Computed values

At the mBEEF level, a Ge1 Si5(010) slab [P2₁/m] (3.9 Å film, hydrogen-capped) (remark: doubtful: it includes the strain energy of another functional's geometry) shows a surface energy relative to the bulk and H2 molecules of 0.080 J/m².

At the r2SCAN level, Pd8 Pt2 Sn1 [C2/m] shows a shortest distance between two atoms of 2.762 Å.

According to PBEsol, a Br_{P} center in P2 Sb1 Se3 Y6 [P-1] (1 in 6) has a density of states within about 0.4 eV of the Fermi level of 0.358 states/eV per atom.

According to r2SCAN, a neutral V_{Ge} center (site 2 of 4) in Ge7 Sn5 [P2] (24-atom cell) has a density of states within about 0.4 eV of the Fermi level of 0.216 states/eV per atom.

At the PBEsol level, a Hf1 Ir2 Mn1(110) slab [Fm-3m] (4.4 Å film) shows a magnetic moment of 0.98 μB/atom.

According to HSE06, a (010) film of Gd1 Si1 (about 8 Å thick, with Zr for the outermost Gd) has a work function of 4.12 eV.

At the r2SCAN+rVV10+SOC level, a P2 Ru1 Sc6(10-10) slab [P-62m] (6.2 Å film) shows a density of states within about 0.2 eV of the Fermi level of 1.105 states/eV per atom.

At the mTASK level, Li2InGaS4 [I-4] shows a calculated band gap of 4.51 eV.